DFT results

crystal	space group	method	result
W2Ru5GaB2	P4/mbm	r2SCAN	mean Bader atomic volume of tungsten 14.0 Å^3; mean Bader atomic volume of ruthenium 14.5 Å^3; mean Bader atomic volume of gallium 10.6 Å^3; mean Bader atomic volume of boron 6.5 Å^3
Al$_2$Au$_5$La	Immm, #71	r2SCAN	mean Bader atomic volume of lanthanum 22.3 Å^3; mean Bader atomic volume of gold 24.6 Å^3; mean Bader atomic volume of aluminum 7.3 Å^3
SnRuLa	Pnma, #62	r2SCAN	mean Bader atomic volume of lanthanum 22.2 Å^3; mean Bader atomic volume of ruthenium 23.6 Å^3; mean Bader atomic volume of tin 23.8 Å^3
RhPbAgF$_6$	P4$_2$nm, #102	r2SCAN	mean Bader atomic volume of silver 20.4 Å^3; mean Bader atomic volume of lead 22.5 Å^3; mean Bader atomic volume of rhodium 12.3 Å^3; mean Bader atomic volume of fluorine 15.2 Å^3
Al$_5$Mo	P6$_3$22, #182	r2SCAN	mean Bader atomic volume of molybdenum 25.3 Å^3; mean Bader atomic volume of aluminum 13.1 Å^3
La$_3$NTe$_3$	P2$_1$/c, #14	r²SCAN+rVV10	mean Bader atomic volume of lanthanum 23.2 Å^3; mean Bader atomic volume of nitrogen 16.1 Å^3; mean Bader atomic volume of tellurium 46.6 Å^3
Sc4HfAg	P4/mmm	r2SCAN	mean Bader atomic volume of scandium 18.2 Å^3; mean Bader atomic volume of hafnium 35.5 Å^3; mean Bader atomic volume of silver 28.9 Å^3
BiIrZr	F$\bar{4}$3m, #216	r2SCAN	mean Bader atomic volume of zirconium 15.1 Å^3; mean Bader atomic volume of iridium 25.9 Å^3; mean Bader atomic volume of bismuth 25.9 Å^3
Sn$_8$CoCa$_4$	Pmm2, #25	r2SCAN	mean Bader atomic volume of calcium 14.8 Å^3; mean Bader atomic volume of cobalt 17.0 Å^3; mean Bader atomic volume of tin 32.9 Å^3
RuNi$_5$Cr$_2$	Immm, #71	r2SCAN	mean Bader atomic volume of chromium 10.3 Å^3; mean Bader atomic volume of nickel 11.5 Å^3; mean Bader atomic volume of ruthenium 14.8 Å^3
Cu$_2$LuGdO$_2$S$_2$	P4mm, #99	r2SCAN	mean Bader atomic volume of gadolinium 14.9 Å^3; mean Bader atomic volume of lutetium 12.8 Å^3; mean Bader atomic volume of copper 12.2 Å^3; mean Bader atomic volume of oxygen 11.8 Å^3; mean Bader atomic volume of sulfur 22.1 Å^3
Ti$_2$Zr$_2$Y	P4/mbm, #127	r2SCAN	mean Bader atomic volume of yttrium 18.7 Å^3; mean Bader atomic volume of zirconium 24.8 Å^3; mean Bader atomic volume of titanium 22.9 Å^3